DFT results

crystal, symmetry, case, theory, result, experiment
SbBrF2, "Cmc2_1, orthorhombic", -, "at 0 K, r2SCAN+D4", largest clamped electro-optic coefficient 22.98 pm/V; largest n³r at constant strain 187.1 pm/V; clamped (n³r/ε)_max with ε along the field 22.42 pm/V, -
ScOF, P-6m2, -, DFT (r2SCAN), formation energy from the elements -3.86 eV atom⁻¹, -
PbSe, "I4_1/amd, tetragonal", -, hybrid DFT (HSE06), theoretical direct gap Eg^dir 1.11 eV, "PbSe (rocksalt, Fm-3m): smallest direct gap 0.29 eV (300 K, direct)"
YAg3OIBr3, "P4/nmm, tetragonal", -, DFT (r2SCAN), modulus of elasticity in shear 10 GPa; Young's modulus of elasticity 27 GPa, -
(11-20) Ca2Cu9Au surface, "P-6m2, hexagonal", -, DFT (r2SCAN), specific surface energy 1.28 J/m2, -
(11-22) CrN surface, "P-6m2, hexagonal", -, DFT (r2SCAN), specific surface energy 1.65 J/m2, -
AlSb3O6, P21, -, r2SCAN+rVV10, K0 33 GPa, -
Lu3HfPt4Sn4, "P-62m, hexagonal", -, "r2SCAN, with independent particles", Im(ñ) of the film at 193 nm 2.15; optical constant n of the film at a wavelength of 193 nm 1.76; film thickness required to reach an optical density of 3 at 193 nm 50 nm, -
Li3P, "Fm-3m, cubic", "temperature: 600, bands: hse06, doping: 21", r2SCAN's bands fitted to HSE06's (with spin-orbit coupling), HSE06+SOC band gap of the bands used (negative for band overlap) 2.13 eV, -
KBiTe2, R-3m, "temperature: 600, bands: hse06, carriers: holes, doping: 19", perturbation theory (r2SCAN), high-frequency dielectric constant used as input to AMSET 10.2, -
Cr2Co2Rh2Ga7, "R-3m, rhombohedral", "double counting: fixed, bands: r2scan, kelvin: 600", "r2SCAN+DMFT at 600 K with a fixed double counting, paramagnetic, with an assumed rate for phonons", DMFT resistivity at 600 K 143 μΩ·cm; DFT+DMFT thermopower S(600 K) 17 uV/K, -
PbS5, "P2_1/m, monoclinic", "temperature: 300, bands: hse06, carriers: holes, doping: 19", derived from HSE06 and from r2SCAN's bands fitted to HSE06's (with spin-orbit coupling), theoretical E_gap with SO coupling 0.67 eV, -